NaBiF6 [R-3, rhombohedral], neutral F-site vacancy (VF), 32-atom cell, from the pure elements; r2SCAN; formation energy E_f: 2.67 eV
Cd4ZnS4Te [Imm2, orthorhombic], neutral Cd interstitial (Cd_i), 30-atom cell, from the pure elements; r2SCAN; formation energy E_f: 2.60 eV
ZrTi3C2Se2 [P3m1], neutral Se-on-Ti antisite (site 1 of 3), 32-atom cell, from the pure elements; PBEsol; formation energy E_f: 5.69 eV
Ge10Si5C [P1], neutral Ge vacancy (site 5 of 10), 32-atom cell, from the pure elements; PBEsol (remark: doubtful: it relaxed to a cell whose proportions differ from the given one's by over 8%); formation energy E_f: 2.31 eV
In4Ga4Se5Te3 [Pm, monoclinic], neutral antisite Te on the Se sublattice (TeSe) (site 2 of 5), 32-atom cell, from the pure elements; HSE06+D3(BJ) (remark: doubtful: it includes the strain energy of another functional's geometry); formation energy E_f: 0.42 eV
ZrIn2Ga [P4/mmm, tetragonal], neutral antisite In on the Ga sublattice (InGa), 32-atom cell, from the pure elements; r²SCAN+SOC (remark: doubtful: it includes the strain energy of another functional's geometry); formation energy E_f: 0.27 eV
Hf6TiC5N2 [Cm, monoclinic], neutral Hf-site vacancy (VHf) (site 6 of 6), 42-atom cell, from the pure elements; HSE06 (remark: doubtful: it includes the strain energy of another functional's geometry); formation energy E_f: 6.95 eV
Au2Cu2Sn [I4mm, tetragonal], neutral Cu-site vacancy (VCu) (9-fold site), 25-atom cell, from the pure elements; PBEsol; formation energy E_f: 0.01 eV
ScNi2P2 [P-3m1, trigonal], neutral P interstitial (P_i), 30-atom cell, from the pure elements; PET-OMat-S (machine-learned potential); formation energy E_f: 1.81 eV
La2Rh4CuSn3 [P-4m2, tetragonal], neutral antisite Sn on the Rh sublattice (SnRh) (site 3 of 3), 30-atom cell, from the pure elements; HSE06 (remark: doubtful: it includes the strain energy of another functional's geometry); formation energy E_f: 0.81 eV
Ga8Se3S5 [P3m1, trigonal], neutral antisite Se on the S sublattice (SeS) (site 3 of 5), 48-atom cell, from the pure elements; r²SCAN-L (remark: doubtful: it includes the strain energy of another functional's geometry); formation energy E_f: 0.23 eV
CrNi3 [P4/mmm, tetragonal], neutral Ni-site vacancy (VNi) (next to 12 Ni), 36-atom cell, Cr-rich; PBEsol; formation energy E_f: 1.80 eV